Computed values

r²SCAN+rVV10 predicts that a surface Zn atom (bonded to 3 O; 1.5 Å below the adsorbate-free surface's top heavy atom) beside intact adsorbed MoF6 on hydroxylated wurtzite ZnO(0001), with 5.6 bridging OH per nm² (coverage 0.92 per nm²) (remark: the slab has an unscreened polarization field; partly dissociated, with a bond stretched by over 18%; a bond of the surface opens) has a shortest bond length Zn-O of 1.90 Å and a longest bond length Zn-O of 1.94 Å.